Computed values

U₂Ni₃Al (P6₃/mmc, no. 194), (10-10) slab, 4.5 Å thin film by SevenNet-0 (machine-learned potential) → E_surf 1.69 J/m^2
RbO8 (C2/m), (100) surface, 7.0 Å film by HSE06 hybrid DFT (remark: doubtful: it includes the strain energy of another functional's geometry) → E_surf 0.03 J/m^2
MnPd₁₀ (C2/m, no. 12), (100) slab, 13.4 Å thin film by AM05 (remark: doubtful: it includes the strain energy of another functional's geometry) → E_surf 1.98 J/m^2
IrPt₂ (P-3m1, no. 164), (10-10) slab, 21.5 Å thin film by PET-OMAD-S (machine-learned potential) → E_surf 2.13 J/m^2
BaMg2AgGa (I4mm), (100) surface, 7.0 Å film by r2SCAN meta-GGA → E_surf 0.78 J/m^2
barium hexafluorosilicate (BaSiF₆) (Fm-3m, no. 225), (110) slab, 15.1 Å thin film by DFT-LDA (remark: doubtful: it includes the strain energy of another functional's geometry) → E_surf 0.56 J/m^2
W6Ag (R-3), (10-10) surface, 6.9 Å film by optB88-vdW (remark: doubtful: it includes the strain energy of another functional's geometry) → E_surf 2.68 J/m^2
MnRu5Ga4 (P4/mmm), (101) surface, 11.7 Å film by r2SCAN meta-GGA (remark: doubtful) → E_surf 2.46 J/m^2
LaPtAuSi₂ (P4/nmm, no. 129), (100) slab, 12.9 Å thin film by SCAN+rVV10 (remark: doubtful: it includes the strain energy of another functional's geometry) → E_surf 1.62 J/m^2
SrAg₂In₅ (Immm, no. 71), (010) slab, 12.2 Å thin film by HSE06 hybrid DFT (remark: doubtful: it includes the strain energy of another functional's geometry) → E_surf 0.68 J/m^2
Ti₃In (Pm-3m, no. 221), (111) slab, 7.1 Å thin film by HSE06 hybrid DFT (remark: doubtful: it includes the strain energy of another functional's geometry) → E_surf 1.86 J/m^2
W₂CoNi (C2/m, no. 12), (010) slab, 6.9 Å thin film by r2SCAN meta-GGA (remark: doubtful: it includes the strain energy of another functional's geometry) → E_surf 2.49 J/m^2
CoNiCu₂ (P-6m2, no. 187), (11-20) slab, 3.7 Å thin film by MACE-MPA-0 (machine-learned potential) → E_surf 1.92 J/m^2
Rh₃Cu₇ (C2/m, no. 12), (110) slab, 14.1 Å thin film by r²SCAN+D3(BJ)-ATM → E_surf 2.31 J/m^2
K₂Li₂ThS₄ (C2/m, no. 12), (010) slab, 4.1 Å thin film by DFT (PBEsol) → E_surf 0.50 J/m^2
Au₃Cu₂Ge (P4/mmm, no. 123), (110) slab, 6.6 Å thin film by HSE12+SOC (remark: doubtful: it includes the strain energy of another functional's geometry) → E_surf 0.90 J/m^2
RbLi₂YCl₆ (R-3, no. 148), (11-20) slab, 13.0 Å thin film by r²SCAN+rVV10 → E_surf 0.32 J/m^2
NaRuPb₂O₆ (P2₁/c, no. 14), (001) slab, 8.1 Å thin film by SevenNet-l3i5 (machine-learned potential) (remark: doubtful: the cells may differ in a second way, such as a distortion that only some of them made, so their differences needn't come from the stated change) → E_surf 0.37 J/m^2
CoPdCuSn (P3m1, no. 156), (11-20) slab, 3.9 Å thin film by r2SCAN meta-GGA → E_surf 0.91 J/m^2
Co₄Pt₃ (I4/mmm, no. 139), (101) slab, 7.9 Å thin film by r²SCAN+rVV10 (remark: doubtful: it includes the strain energy of another functional's geometry) → E_surf 2.58 J/m^2
α-UO3 (P-3m1), (10-10) surface, 19.5 Å film by HSE06 hybrid DFT → E_surf 0.62 J/m^2
CaNiSi₂ (P6₃/mmc, no. 194), (11-20) slab, 5.8 Å thin film by rMS-RPBEl (remark: doubtful: it includes the strain energy of another functional's geometry) → E_surf 1.07 J/m^2
Y₂IrNi (Amm2, no. 38), (010) slab, 5.8 Å thin film by HSE12s (remark: doubtful: it includes the strain energy of another functional's geometry) → E_surf 1.55 J/m^2
La₂Pd₂Sn (P4/mbm, no. 127), (100) slab, 11.7 Å thin film by r2SCAN meta-GGA → E_surf 1.18 J/m^2
MgLa₃Y₂ (P4/mmm, no. 123), (110) slab, 10.3 Å thin film by DFT (PBEsol) → E_surf 0.91 J/m^2
AuBi (P6₃/mmc, no. 194), (10-10) slab, 11.9 Å thin film by HSEsol (remark: doubtful: it includes the strain energy of another functional's geometry) → E_surf 0.50 J/m^2
Ti₃Au₄Al (I4/mmm, no. 139), (100) slab, 8.8 Å thin film by r2SCAN meta-GGA (remark: doubtful: it includes the strain energy of another functional's geometry) → E_surf 1.42 J/m^2
ScPdCu (Cmcm, no. 63), (100) slab, 4.2 Å thin film by r²SCAN+D3(BJ)-ATM → E_surf 1.72 J/m^2
layered perovskite distrontium ruthenate (I4/mmm, no. 139), (100) slab, 5.7 Å thin film by r2SCAN meta-GGA → E_surf 1.32 J/m^2
Cd2OS (Cm), (010) surface, 7.7 Å film by r²SCAN+D3(BJ) → E_surf 0.71 J/m^2
CaZrV₂O₈ (I-4m2, no. 119), (100) slab, 10.5 Å thin film by r²SCAN+D3(BJ)-ATM → E_surf 0.67 J/m^2
LaSeCl (Pnma), (100) surface, 15.0 Å film by r²SCAN+SOC (remark: doubtful: it includes the strain energy of another functional's geometry) → E_surf 0.71 J/m^2